First-principles data

Pb3Bi24ThTe20Se5S3 (Cm, No. 8) by r2SCAN meta-GGA => net magnetic moment μ 0.0 μ_B/atom
MgSnN2 (P3m1, No. 156) by r2SCAN+rVV10 => E_f -0.4 eV atom⁻¹
Ba3Zr2S7 (P21/m, No. 11) by r2SCAN+rVV10 => Wulff-averaged surface energy 0.57 J/m2, Wulff area fraction of the main facet family 25 %, flatness of the equilibrium crystal shape 1.19, elongation of the Wulff shape 1.24, Wulff shape sphericity Ψ 0.89, formation energy of a 5 nm nanoparticle -2.077 eV atom⁻¹
BiGa3O6F2 (Cmmm, No. 65) by G0W0@r2SCAN => theoretical G0W0 band gap 2.45 eV
Cs2PtZn (P-3m1, No. 164) by r2SCAN+rVV10 => volume per atom 37 Å³ per atom
Al5As3S3 (P3m1, No. 156) by r2SCAN+rVV10 => D_calc 3.20 g/cc, decomposition energy ΔE_d (compound minus competing phases) 132 meV atom⁻¹, cohesive energy 4.15 eV atom⁻¹, total DOS at the Fermi energy 0.10 per eV per atom
Zn2AsI (I-42d, No. 122) by r2SCAN meta-GGA => D_calc 5.05 g/cc, decomposition energy ΔE_d (compound minus competing phases) -3 meV atom⁻¹, cohesive energy 2.17 eV atom⁻¹
AgPbBiO2Te (P4/nmm) by r2SCAN+rVV10 => bulk modulus B 52 GPa
Ru2TaGe (I4/mmm, No. 139) by r2SCAN meta-GGA => D_calc 12.85 g/cc, decomposition energy ΔE_d (compound minus competing phases) 77 meV atom⁻¹, cohesive energy 6.46 eV atom⁻¹, total DOS at the Fermi energy 0.42 per eV per atom
GaVI2Br (Cmcm, No. 63) by r2SCAN+rVV10 => net magnetic moment μ 0.0 μ_B/atom
Ba4Pm2Cu5TaO14(101) slab (P4/mbm, No. 127) by r2SCAN meta-GGA => WF 4.2 eV
TiRu4Si3 (Im-3m, No. 229) by r2SCAN meta-GGA => bulk modulus B 278 GPa
PbMg31Zn8O40 (I4/m, No. 87) by HSE06 hybrid DFT => theoretical band-gap energy 3.1 eV
TlCdB5O10 (P21/c, No. 14) by r2SCAN meta-GGA => bulk modulus B 119 GPa
SrZnAs2 (P21/m, No. 11) by the study of doping limits (r2SCAN+rVV10, against HSE06's band edges) => CBM energy minus n-type Fermi-level pinning energy 0.32 eV
rock-salt HfN, dilute Cu impurity by r2SCAN meta-GGA => E_sol(Cu) 2.11 eV, Cu solution enthalpy at saturation 2.11 eV, V(cell with one Cu solute) − V(pristine cell) -0.7 Å³, change in heat of solution ΔH_sol on going from the elemental reference to saturation 0.00 eV
CaSnF6 (P-31c, No. 163) by rev-vdW-DF2 => volume per atom 15 Å³ per atom
Y2HfGeN2 (P63/mmc, No. 194) by r2SCAN meta-GGA => E_f -1.5 eV atom⁻¹
In2HfTe4 (P-3m1) by HSE06 hybrid DFT => theoretical band-gap energy 0.4 eV
IrSiTe3 (P-31m, No. 162) by r2SCAN+rVV10 => G 15 GPa, E-modulus 40 GPa
CaIn2TeSe6 (C2/m, No. 12) by r2SCAN+rVV10 => E_f -0.8 eV atom⁻¹
CoRuP2 (Pmn21, No. 31) by r2SCAN meta-GGA => G 107 GPa, E-modulus 274 GPa
Ni6IrZn3Ga2(0001) slab (P-3m1, No. 164) by r2SCAN meta-GGA => WF 4.8 eV
Y2HfN2 (P-3m1, No. 164) by r2SCAN meta-GGA => D_calc 7.65 g/cc, cohesive energy 6.32 eV atom⁻¹, total DOS at the Fermi energy 0.359 per eV per atom
Li2Ni5O6 (P-3m1, No. 164) by r2SCANh (remark: the magnetic order is undecided) => maximum on-site magnetic moment 1.68 μB, μ_0M_s 0.00 T, min(E_non-FM) − E_FM -95 meV per magnetic atom
Ti2VMo2Rh3C4 (P63/mmc, No. 194) by r2SCAN meta-GGA (remark: the magnetic order is undecided) => maximum on-site magnetic moment 0.82 μB, μ_0M_s 0.11 T, modulus of the electron spin polarization P(E_F) 15 %, min(E_non-FM) − E_FM 0.0 meV per magnetic atom
InTe (P63/mmc) by r2SCAN+rVV10 => net magnetic moment μ 0.0 μ_B/atom
LuYSc2O6 (R-3, No. 148) by r2SCAN meta-GGA => G 77 GPa, E-modulus 200 GPa
CsSeS (P-1) by DFT-LDA => E_f -0.7 eV atom⁻¹
CuSc5S8 (F-43m), (311) surface by r2SCAN meta-GGA => specific surface energy 0.6 J/m2
LiCaBiMoO6 (Pna21) by HSEsol => volume per atom 15 Å³ per atom
ordered Ba0.5Sr0.5Bi3 (Fm-3m, No. 225) by r2SCAN+rVV10 => E_f -0.5 eV atom⁻¹